r2SCAN+U+rVV10 run on NaCu2ZrCl8 [No. 2] finished: nearest neighbours (Cu–Cl) = 2.23 Å, nearest neighbours (Zr–Cl) = 2.43 Å, nearest neighbours (Na–Cl) = 2.72 Å
r²SCAN run on RaMgPH [No. 156] finished: nearest neighbours (Mg–H) = 1.90 Å, nearest neighbours (Mg–P) = 2.61 Å, nearest neighbours (Ra–H) = 2.65 Å
r²SCAN run on La3Y2Pd2 [No. 12] finished: nearest neighbours (Y–Pd) = 2.85 Å, nearest neighbours (La–Pd) = 2.94 Å
r²SCAN run on Er3Pt4 [No. 148] finished: nearest neighbours (Er–Pt) = 2.82 Å, nearest neighbours (Pt–Pt) = 2.83 Å
r2SCAN+U run on Bi2Co2O7 [No. 227] finished: nearest neighbours (Co–O) = 1.92 Å, nearest neighbours (Bi–O) = 2.15 Å
r²SCAN run on Tl3CuCd2F9 [C2/m] finished: nearest neighbours (Cu–F) = 1.93 Å, nearest neighbours (Cd–F) = 2.18 Å, nearest neighbours (Tl–F) = 2.74 Å
r2SCAN+rVV10 run on Sr2AgZrSe5 [No. 36] finished: nearest neighbours (Ag–Se) = 2.52 Å, nearest neighbours (Zr–Se) = 2.67 Å, nearest neighbours (Sr–Se) = 3.06 Å
r2SCAN+U run on NaCeMnWO6 [No. 160] finished: nearest neighbours (W–O) = 1.86 Å, nearest neighbours (Mn–O) = 2.04 Å, nearest neighbours (Ce–O) = 2.37 Å, nearest neighbours (Na–O) = 2.52 Å
r²SCAN run on Zr3Cu2 [No. 139] finished: nearest neighbours (Cu–Cu) = 2.61 Å, nearest neighbours (Zr–Cu) = 2.77 Å, nearest neighbours (Zr–Zr) = 3.15 Å
r²SCAN run on TaCo2B3 [No. 62] finished: nearest neighbours (B–B) = 1.75 Å, nearest neighbours (Co–B) = 2.01 Å, nearest neighbours (Ta–B) = 2.41 Å
r²SCAN run on CeMgTl [P-62m] finished: nearest neighbours (Mg–Tl) = 3.01 Å, nearest neighbours (Ce–Tl) = 3.31 Å
r²SCAN run on Pd2Ag5 [No. 12] finished: nearest neighbours (Ag–Ag) = 2.82 Å, nearest neighbours (Pd–Pd) = 2.84 Å
r²SCAN run on Ce2O2(CN2) [No. 194] finished: nearest neighbours (C–N) = 1.23 Å, nearest neighbours (Ce–O) = 2.36 Å
r²SCAN run on Au7ZnAl2 [I4/mmm] finished: nearest neighbours (Au–Al) = 2.59 Å, nearest neighbours (Au–Au) = 2.84 Å, nearest neighbours (Au–Zn) = 2.84 Å
r²SCAN run on TiSnSe2 [R-3m] finished: nearest neighbours (Ti–Se) = 2.55 Å, nearest neighbours (Sn–Se) = 2.95 Å
r2SCAN+U run on Ag2CoMnCl6 [No. 146] finished: nearest neighbours (Co–Cl) = 2.45 Å, nearest neighbours (Mn–Cl) = 2.53 Å, nearest neighbours (Ag–Cl) = 2.59 Å